Calculated properties

Task: estimate the r2SCAN with a full core hole result for an O atom (neighbours Ga at 1.89 Å (which has 6 O), In at 2.11 Å (5 O), In at 2.26 Å (4 O); 2.88 Å from the defect) at an O vacancy (charge 0; the missing O was bonded to 2 In and 1 Ga; nearest metals Ga at 1.7 Å, In at 1.9 Å, In at 2.7 Å, In at 3.5 Å and In at 3.6 Å) in amorphous InGaZnO<sub>4</sub> (convolved with a 1 eV broadening function, energies calibrated on the observed peak of ZnO) (remark: such values missed their lab check; a learned potential made the glass).
Answer: onset of the O K-edge absorption (where the cross-section reaches 0.25 Mb) 530.90 eV, centroid of the O K-edge absorption (over 528 to 548 eV) 538.34 eV, peak energy of the O K-edge absorption (1st of 3 peaks) 532.0 eV, peak energy of the O K-edge absorption (2nd of 3 peaks) 534.6 eV and peak energy of the O K-edge absorption (3rd of 3 peaks) 538.4 eV